DFT results

Compound; Space group; Case; Theory; Remark; Result
(111) PdMg3 surface; Pm-3m; 9.6 Å slab; PBEsol; -; work function φ 4.07 eV
(100) ordered AlP0.6As0.4 surface; Imm2; 7.9 Å slab; PBE; doubtful: it includes the strain energy of another functional's geometry; surface formation energy 0.80 J/m²